Crystal, Symmetry, Functional, Em(V_Cl) along the lowest-barrier path [eV]
BiCl4Rb, "P2/c, no. 13", "r2SCAN+rVV10 (on a learned potential's structures, which DFT didn't relax again where its forces were small, with any size correction from that potential's own relaxations)", 0.118
tetragonal bismuth oxychloride, "P4/nmm, no. 129", "r2SCAN+rVV10 (on a learned potential's structures, which DFT didn't relax again where its forces were small, with any size correction from that potential's own relaxations)", 0.762